HSE06 hybrid DFT predicts that Ta incorporated on the Y sublattice in rhombohedral YOF has a zero-phonon transition energy for hole capture by the q = +1 defect of 4.60 eV, a structural relaxation energy after a defect of charge +1 captures a hole of 1.35 eV, an avg. phonon energy (h⁺ capture at q = +1) of 70 meV, a Huang–Rhys factor (lower bound) for hole capture in the +1 charge state of 19.2, a classical barrier height E_b for nonradiative h⁺ capture at q = +1 of 1.96 eV and a photoluminescence peak energy for radiative recombination of a valence-band hole with the defect in charge state +1 of 3.25 eV.
r²SCAN with HSE06 band edges predicts that Fe incorporated on the Si sublattice in 4H-SiC (2b site, CN = 4 (C), d_avg = 1.89 Å) (remark: this method missed its lab check on levels) has a zero-phonon transition energy for electron capture by the q = +1 defect of 2.23 eV, a d_FC (electron capture, initial charge state +1) of 0.23 eV, a mean energy of the phonons coupled to electron capture by a center of charge +1 of 84 meV, a lower bound on the Huang–Rhys factor S for electron capture in charge state +1 of 2.8, a classical barrier for electron capture by multiphonon emission at a center of charge +1 of 4.30 eV and an emission FWHM at 300 K for electron capture in charge state +1 of 0.34 eV.
r²SCAN with HSE06 band edges + a polaron self-interaction correction gives H on O's site in Pb2ZrTiO6 (space group R3m) (on the 9b site with 1 Ti + 1 Zr neighbours at a mean 2.05 Å) (remark: a charge may not be stable; this method missed its lab check on levels) a zero-phonon transition energy for hole capture by the q = 0 defect of 3.23 eV, a structural relaxation energy after a defect of charge 0 captures a hole of 0.87 eV, an avg. phonon energy (h⁺ capture at q = 0) of 78 meV, a classical barrier height E_b for nonradiative h⁺ capture at q = 0 of 1.60 eV and an emission bandwidth at 300 K for hole capture by a center of charge 0 of 0.64 eV.
HSE06 hybrid DFT predicts that Re on In's site in ZnInGaO4 (space group R3m) has a zero-phonon transition energy for electron capture by the q = +2 defect of 1.55 eV, a d_FC (electron capture, initial charge state +2) of 0.94 eV, a mean energy of the phonons coupled to electron capture by a center of charge +2 of 73 meV, a lower bound on the Huang–Rhys factor S for electron capture in charge state +2 of 12.8 and a classical barrier for electron capture by multiphonon emission at a center of charge +2 of 0.10 eV.
r²SCAN+rVV10 with HSE06 band edges predicts that Br incorporated on the N sublattice in h-BN has a zero-phonon transition energy for electron capture by the q = +1 defect of 3.36 eV, a d_FC (electron capture, initial charge state +1) of 1.11 eV, a mean energy of the phonons coupled to electron capture by a center of charge +1 of 72 meV, a lower bound on the Huang–Rhys factor S for electron capture in charge state +1 of 15.4, a classical barrier for electron capture by multiphonon emission at a center of charge +1 of 1.13 eV and an emission FWHM at 300 K for electron capture in charge state +1 of 0.71 eV.
HSE06 hybrid DFT gives Sr incorporated on the Ti sublattice in rhombohedral BaTiO3 (space group #160) a zero-phonon transition energy for electron capture by the q = -1 defect of 3.61 eV, a d_FC (electron capture, initial charge state -1) of 1.46 eV, a mean energy of the phonons coupled to electron capture by a center of charge -1 of 53 meV, a lower bound on the Huang–Rhys factor S for electron capture in charge state -1 of 27.4, a classical barrier for electron capture by multiphonon emission at a center of charge -1 of 0.79 eV and a peak emission energy E_em for electron capture at charge -1 (if radiative) of 2.14 eV.
r²SCAN+rVV10 with HSE06 band edges gives interstitial Ru in AlSb (space group F-43m) (remark: a lower state may be missing) a zero-phonon transition energy for electron capture by the q = +1 defect of 1.35 eV, a d_FC (electron capture, initial charge state +1) of 0.17 eV, a mean energy of the phonons coupled to electron capture by a center of charge +1 of 22 meV, a lower bound on the Huang–Rhys factor S for electron capture in charge state +1 of 7.9, a classical barrier for electron capture by multiphonon emission at a center of charge +1 of 2.02 eV and an emission FWHM at 300 K for electron capture in charge state +1 of 0.23 eV.
r²SCAN+rVV10 with HSE06 band edges predicts that C incorporated on the Ge sublattice in Ge4Se3S (space group #2) (ordered alloy, Wyckoff position 2i, coordinated by 3 Se at an average distance of 2.55 Å) has a zero-phonon transition energy for electron capture by the q = +1 defect of 0.91 eV, a d_FC (electron capture, initial charge state +1) of 0.43 eV, a mean energy of the phonons coupled to electron capture by a center of charge +1 of 19 meV, a lower bound on the Huang–Rhys factor S for electron capture in charge state +1 of 22.4, a classical barrier for electron capture by multiphonon emission at a center of charge +1 of 0.13 eV and an emission FWHM at 300 K for electron capture in charge state +1 of 0.36 eV.
r²SCAN+rVV10 with HSE06 band edges gives Cl incorporated on the S sublattice in 2H-MoS2 (space group #194) (remark: this method missed its lab check on levels) a zero-phonon transition energy for hole capture by the q = 0 defect of 0.99 eV, a structural relaxation energy after a defect of charge 0 captures a hole of 0.18 eV, an avg. phonon energy (h⁺ capture at q = 0) of 29 meV, a Huang–Rhys factor (lower bound) for hole capture in the 0 charge state of 6.1, a classical barrier height E_b for nonradiative h⁺ capture at q = 0 of 0.93 eV and an emission bandwidth at 300 K for hole capture by a center of charge 0 of 0.24 eV.
r²SCAN with HSE06 band edges gives B incorporated on the Al sublattice in InAl7N8 (space group #8) (ordered alloy, Wyckoff position 4b, coordinated by 4 N at an average distance of 1.89 Å) a zero-phonon transition energy for electron capture by the q = +1 defect of 3.55 eV, a d_FC (electron capture, initial charge state +1) of 0.90 eV, a mean energy of the phonons coupled to electron capture by a center of charge +1 of 72 meV, a lower bound on the Huang–Rhys factor S for electron capture in charge state +1 of 12.5, a classical barrier for electron capture by multiphonon emission at a center of charge +1 of 1.95 eV and an emission FWHM at 300 K for electron capture in charge state +1 of 0.64 eV.
DD-RSH-CAM gives Cu incorporated on the Li sublattice in LiNbO3-type LiTaO3 (remark: this method missed its lab check on levels) a zero-phonon transition energy for hole capture by the q = 0 defect of 4.83 eV, a structural relaxation energy after a defect of charge 0 captures a hole of 1.41 eV, an avg. phonon energy (h⁺ capture at q = 0) of 55 meV, a Huang–Rhys factor (lower bound) for hole capture in the 0 charge state of 25.9, a classical barrier height E_b for nonradiative h⁺ capture at q = 0 of 2.07 eV and a photoluminescence peak energy for radiative recombination of a valence-band hole with the defect in charge state 0 of 3.42 eV.
DD-RSH-CAM gives Be incorporated on the Ga sublattice in monoclinic Ga2O3 (4i site, CN = 4 (O), mean d = 1.85 Å) (remark: this method missed its lab check on levels) a zero-phonon transition energy for electron capture by the q = 0 defect of 3.12 eV, a d_FC (electron capture, initial charge state 0) of 1.74 eV, a mean energy of the phonons coupled to electron capture by a center of charge 0 of 58 meV, a lower bound on the Huang–Rhys factor S for electron capture in charge state 0 of 29.9, a classical barrier for electron capture by multiphonon emission at a center of charge 0 of 0.27 eV and a peak emission energy E_em for electron capture at charge 0 (if radiative) of 1.38 eV.
r²SCAN with HSE06 band edges + a polaron self-interaction correction predicts that Zn incorporated on the Mg sublattice in rutile MgF2 has a zero-phonon transition energy for electron capture by the q = +1 defect of 7.33 eV, a d_FC (electron capture, initial charge state +1) of 1.76 eV, a mean energy of the phonons coupled to electron capture by a center of charge +1 of 67 meV, a lower bound on the Huang–Rhys factor S for electron capture in charge state +1 of 26.3, a classical barrier for electron capture by multiphonon emission at a center of charge +1 of 4.41 eV and an emission FWHM at 300 K for electron capture in charge state +1 of 0.87 eV.
r²SCAN with HSE06 band edges + a polaron self-interaction correction predicts that K on Al's site in wurtzite AlN (space group P63mc) has a zero-phonon transition energy for electron capture by the q = -1 defect of 3.03 eV, a d_FC (electron capture, initial charge state -1) of 0.80 eV, a mean energy of the phonons coupled to electron capture by a center of charge -1 of 76 meV, a lower bound on the Huang–Rhys factor S for electron capture in charge state -1 of 10.6, a classical barrier for electron capture by multiphonon emission at a center of charge -1 of 1.56 eV and an emission FWHM at 300 K for electron capture in charge state -1 of 0.61 eV.
r²SCAN with HSE06 band edges + a polaron self-interaction correction gives In incorporated on the Hf sublattice in HfZrO4 (space group #65) (remark: this method missed its lab check on levels) a zero-phonon transition energy for electron capture by the q = 0 defect of 4.64 eV, a d_FC (electron capture, initial charge state 0) of 1.29 eV, a mean energy of the phonons coupled to electron capture by a center of charge 0 of 49 meV, a lower bound on the Huang–Rhys factor S for electron capture in charge state 0 of 26.4, a classical barrier for electron capture by multiphonon emission at a center of charge 0 of 2.18 eV and an emission FWHM at 300 K for electron capture in charge state 0 of 0.69 eV.
DD-RSH-CAM gives H on N's site in ScAl7N8 (space group Cm) (an ordered alloy, on the 4b site with 3 Al + 1 Sc neighbours at a mean 1.91 Å) (remark: a charge may not be stable) a zero-phonon transition energy for hole capture by the q = +1 defect of 3.43 eV, a structural relaxation energy after a defect of charge +1 captures a hole of 1.35 eV, an avg. phonon energy (h⁺ capture at q = +1) of 72 meV, a Huang–Rhys factor (lower bound) for hole capture in the +1 charge state of 18.6, a classical barrier height E_b for nonradiative h⁺ capture at q = +1 of 0.81 eV and a photoluminescence peak energy for radiative recombination of a valence-band hole with the defect in charge state +1 of 2.08 eV.
HSE06 hybrid DFT gives interstitial Ag in corundum (Al2O3) (remark: a lower state may be missing; the guest may have taken a host atom's site; this method missed its lab check on levels) a zero-phonon transition energy for electron capture by the q = +2 defect of 5.66 eV, a d_FC (electron capture, initial charge state +2) of 1.48 eV, a mean energy of the phonons coupled to electron capture by a center of charge +2 of 78 meV, a lower bound on the Huang–Rhys factor S for electron capture in charge state +2 of 19.0, a classical barrier for electron capture by multiphonon emission at a center of charge +2 of 2.95 eV and a peak emission energy E_em for electron capture at charge +2 (if radiative) of 4.18 eV.
HSE06 hybrid DFT predicts that interstitial B in rutile (TiO2) (remark: a lower state may be missing; this method missed its lab check on levels) has a zero-phonon transition energy for hole capture by the q = +2 defect of 3.18 eV, a structural relaxation energy after a defect of charge +2 captures a hole of 0.99 eV, an avg. phonon energy (h⁺ capture at q = +2) of 83 meV, a Huang–Rhys factor (lower bound) for hole capture in the +2 charge state of 11.9, a classical barrier height E_b for nonradiative h⁺ capture at q = +2 of 1.21 eV and a photoluminescence peak energy for radiative recombination of a valence-band hole with the defect in charge state +2 of 2.19 eV.
r²SCAN+rVV10 with HSE06 band edges gives In incorporated on the Mo sublattice in hexagonal MoTe2 (remark: a charge may not be stable; this method missed its lab check on levels) a zero-phonon transition energy for electron capture by the q = 0 defect of 0.62 eV, a d_FC (electron capture, initial charge state 0) of 0.08 eV and an emission FWHM at 300 K for electron capture in charge state 0 of 0.15 eV.
r²SCAN+rVV10 with HSE06 band edges gives interstitial C in GeAsSe (space group #52) (remark: a lower state may be missing) a zero-phonon transition energy for electron capture by the q = +1 defect of 1.35 eV, a d_FC (electron capture, initial charge state +1) of 0.21 eV, a mean energy of the phonons coupled to electron capture by a center of charge +1 of 20 meV, a lower bound on the Huang–Rhys factor S for electron capture in charge state +1 of 10.6, a classical barrier for electron capture by multiphonon emission at a center of charge +1 of 1.54 eV and an emission FWHM at 300 K for electron capture in charge state +1 of 0.25 eV.
DD-RSH-CAM gives interstitial N in monoclinic HfO2 (space group P21/c) (remark: a lower state may be missing; a charge may not be stable; this method missed its lab check on levels) a zero-phonon transition energy for electron capture by the q = 0 defect of 3.41 eV, a d_FC (electron capture, initial charge state 0) of 1.77 eV, a peak emission energy E_em for electron capture at charge 0 (if radiative) of 1.64 eV and an emission FWHM at 300 K for electron capture in charge state 0 of 0.83 eV.
HSE06 hybrid DFT gives As incorporated on the Se sublattice in ZnSe (remark: not checked against measurements) a zero-phonon transition energy for electron capture by the q = 0 defect of 1.82 eV, a d_FC (electron capture, initial charge state 0) of 0.38 eV, a mean energy of the phonons coupled to electron capture by a center of charge 0 of 25 meV, a lower bound on the Huang–Rhys factor S for electron capture in charge state 0 of 15.3, a classical barrier for electron capture by multiphonon emission at a center of charge 0 of 1.36 eV and a peak emission energy E_em for electron capture at charge 0 (if radiative) of 1.44 eV.
HSE06 hybrid DFT predicts that Mo incorporated on the Ga sublattice in GaP has a zero-phonon transition energy for electron capture by the q = +1 defect of 1.37 eV, a d_FC (electron capture, initial charge state +1) of 0.11 eV, a peak emission energy E_em for electron capture at charge +1 (if radiative) of 1.25 eV and an emission FWHM at 300 K for electron capture in charge state +1 of 0.18 eV.
r²SCAN with HSE06 band edges + a polaron self-interaction correction predicts that Li incorporated on the Mg sublattice in MgO (remark: this method missed its lab check on levels) has a zero-phonon transition energy for electron capture by the q = 0 defect of 5.32 eV, a d_FC (electron capture, initial charge state 0) of 1.14 eV, a mean energy of the phonons coupled to electron capture by a center of charge 0 of 70 meV, a lower bound on the Huang–Rhys factor S for electron capture in charge state 0 of 16.3, a classical barrier for electron capture by multiphonon emission at a center of charge 0 of 3.83 eV and an emission FWHM at 300 K for electron capture in charge state 0 of 0.71 eV.